First-principles data

We ran RPBE-D3//r2SCAN+rVV10 on SiMe4 adsorbed on amorphous HfO2 with 6.7 OH per nm² (coverage 0.84 per nm², intact) (remark: not checked against measurements; one small patch, and a learned potential made the glass) and found that its adsorption energy (negative if bound) is -0.75 eV.
When gas-phase Pt(OAc)₂ fragmentation yielding Pt(OAc) and OAc is calculated with r2SCAN-D4//ωB97X-D3(BJ) (remark: not checked against measurements), the bond dissociation energy at 0 K is 4.73 eV.
When the reaction O-Hf(C5H5)(NMe2)2* + H2 → O-HfH(C5H5)(NMe2)* + HNMe2 (co-reactant's ligand exchange; following O-H* + HfCp(NMe2)3 → O-Hf(C5H5)(NMe2)2* + HNMe2; the grafted Hf is bonded to one O of the surface) on OH-terminated α-cristobalite SiO₂(101), 4.9 single SiOH/nm² (1.63 nm² surface cell) is calculated with r2SCAN+rVV10 (remark: this method missed its lab check on barriers; a lower path may exist), the activation barrier (from the adsorbed state) is 1.04 eV and the transition-state energy (relative to the separated reactants) is 0.99 eV.
We ran r2SCAN + T-matrix and Boltzmann transport on substitutional antimony on the phosphorus site in cubic boron monophosphide (uncharged) (remark: this method missed its lab check) and found that its lattice thermal conductivity at 300 K (1e17 defects/cm³) is 466 W/(m K), its lattice thermal conductivity at 300 K (1e18 defects/cm³) is 426 W/(m K), its lattice thermal conductivity at 300 K (1e19 defects/cm³) is 311 W/(m K), its lattice thermal conductivity at 300 K (1e20 defects/cm³) is 151 W/(m K) and its lattice thermal conductivity at 300 K (1e21 defects/cm³) is 46.8 W/(m K).
We ran r2SCAN on Y,Ga-codoped polar orthorhombic (Pca2_1) ZrO₂ with Y on 6.25% and Ga on 6.25% of the cation sites and compensating vacancies on 3.12% of the O sites (stress-free, Zr₂₈Y₂Ga₂O₆₂ SQS supercell, one configuration) (remark: the polar phase is strongly distorted; linear only in small fields) and found that its mean static permittivity (at fixed strain) is 33.2, its static permittivity along the long axis a (at fixed strain) is 21.2, its static permittivity along b (at fixed strain) is 28.3 and its static permittivity along the polar axis c (at fixed strain) is 50.1.
We ran RPBE at r2SCAN's lattice on the complex formed by interstitial hydrogen and beryllium on a lattice site in cubic diamond (carbon) (charge -1, Cs symmetry, local vibrational mode: the 2nd highest of 3) and found that its harmonic wavenumber is 1881 cm-1.
When wurtzite GaN with Ca on 16.7% of the cation sites and Ge on 16.7% of the cation sites (stress-free, one quasi-random Ga32Ca8Ge8N48 cell) is calculated with r2SCAN+rVV10, the mean Bader charge of Ga is 1.64 e, the mean Bader charge of Ca is 1.45 e, the mean Bader charge of Ge is 2.03 e and the mean Bader charge of N is -1.68 e.
When the reaction SiH3Cl(g) → SiH3* + Cl* (dissociative adsorption) at two neighbouring top atoms (bare C and bare C) on 4H-polytype SiC(0001̄) otherwise covered by H (0.98 nm² surface cell) is calculated with transition-state theory on RPBE//r2SCAN+rVV10 (remark: r2SCAN+rVV10 missed its lab check on barriers; a spin crossing wasn't calculated; its electronic state is in doubt), the log10 of the rate of crossing the barrier in s⁻¹ (from the gas at 1 Torr, per free site, 1100 °C) is -1.1, the log10 of the rate of crossing the barrier in s⁻¹ (from the gas at 1 Torr, per free site, 1350 °C) is -0.4 and the log10 of the rate of crossing the barrier in s⁻¹ (from the gas at 1 Torr, per free site, 1600 °C) is 0.1.
When ytterbium-doped HfO₂ in the polar Pca2_1 phase, Yb on 12.5% of cation sites with compensating V_O on 3.12% of O sites (fully relaxed, one Hf₂₈Yb₄O₆₂ special quasirandom structure (SQS), single-domain, x_1 along the long axis and x_3 along P, with P referenced to fluorite) is calculated with r2SCAN+rVV10 (remark: not checked against measurements), the elastic constant C44 is 80 GPa, the elastic constant C55 is 62 GPa and the elastic constant C66 is 108 GPa.
When the reaction AlH3Cl* + Rh(CO)2* → RhH(CO)2* + AlH2Cl* on Al/Rh-terminated RhAl(110) is calculated with r2SCAN+rVV10//rev-vdW-DF2 (remark: this method puts whole depositions too far uphill), the reaction energy (each species adsorbed separately) is -0.09 eV.
When the reaction Ru(tmm)(CO)3 → Ru(tmm)(CO)2* + CO* (Ru(tmm)(CO)3 = tricarbonyl(trimethylenemethane)ruthenium) at a full inhibitor layer of butanethiol (bound by BuSH → C4H9S* + ½ H2; 6.1 per nm²) on bare Co(0001) (1.47 nm² cell, gas at 10 Pa) is calculated with transition-state theory on r2SCAN+rVV10 (remark: not checked against measurements; from a constrained structure, not a true saddle; other bonds change too; the inhibitors move aside, over an unknown barrier; the top may be a constrained point on the way into the layer; with estimated vibrations), the log10 of the prefactor of the reaction from the adsorbed state in s⁻¹ (250 °C) is 12.5 and the log10 of the rate constant of the reaction from the adsorbed state in s⁻¹ (250 °C) is -51.3.
When the gas-phase reaction Al(EtCp) → AlH + cyclo[C(CHCH3)CHCHCHCH] is calculated with CCSD(T)//PBE0-D3(BJ) (remark: not checked against measurements), the reaction enthalpy at 298 K is 278.0 kJ/mol.